CdZn5S5Se (P3m1, #156), neutral zinc vacancy (V(Zn)) (site 1 of 5), 36-atom cell by DFT (PBE) → mean outward displacement of first-shell atoms from the defect site -0.032 Å, largest displacement of a host atom 0.201 Å
MoCrC2 (P63/mmc), neutral Mo-on-Cr antisite, 32-atom cell by DFT (PBEsol) → mean outward displacement of first-shell atoms from the defect site 0.057 Å, largest displacement of a host atom 0.059 Å
Li4ZnCd3As4 (P-43m, #215), neutral arsenic vacancy (V(As)), 24-atom cell by DFT (PBE) → mean outward displacement of first-shell atoms from the defect site -0.029 Å, largest displacement of a host atom 0.409 Å
GaAlAs2 (P3m1), neutral Ga-on-As antisite (site 6 of 8), 48-atom cell by r2SCAN meta-GGA → mean outward displacement of first-shell atoms from the defect site 0.013 Å, largest displacement of a host atom 0.115 Å
Fe2CoPdNi4 (Pmmm, #47), neutral nickel on the iron site (Ni(Fe)), 32-atom cell by DFT (PBEsol) → mean outward displacement of first-shell atoms from the defect site -0.002 Å, largest displacement of a host atom 0.015 Å
L12 FeNi3, neutral iron on the nickel site (Fe(Ni)), 32-atom cell by DFT (PBEsol) → mean outward displacement of first-shell atoms from the defect site 0.005 Å, largest displacement of a host atom 0.007 Å
chalcopyrite CuInSe2, neutral indium vacancy (V(In)), 32-atom cell by DFT (PBE) → mean outward displacement of first-shell atoms from the defect site -0.141 Å, largest displacement of a host atom 0.165 Å
In4TeSe2S (P3m1, #156), neutral selenium on the sulfur site (Se(S)) (site 1 of 2), 48-atom cell by PBE+D3(BJ) → mean outward displacement of first-shell atoms from the defect site 0.056 Å, largest displacement of a host atom 0.058 Å
Sn2GeSi3N8 (Pm, #6), neutral silicon on the tin site (Si(Sn)) (site 2 of 2), 28-atom cell by DFT (PBEsol) → mean outward displacement of first-shell atoms from the defect site -0.234 Å, largest displacement of a host atom 0.367 Å
fluorite-type LuH2, neutral hydrogen vacancy (V(H)), 24-atom cell by r2SCAN meta-GGA → mean outward displacement of first-shell atoms from the defect site -0.009 Å, largest displacement of a host atom 0.028 Å
Mo2SSeTe2 (P3m1, #156), neutral selenium vacancy (V(Se)) (site 1 of 2), 36-atom cell by rev-vdW-DF2 → mean outward displacement of first-shell atoms from the defect site 0.046 Å, largest displacement of a host atom 0.107 Å
Ga3As2Sb (Cm, #8), neutral arsenic on the antimony site (As(Sb)), 30-atom cell by DFT (PBE) → mean outward displacement of first-shell atoms from the defect site -0.130 Å, largest displacement of a host atom 0.136 Å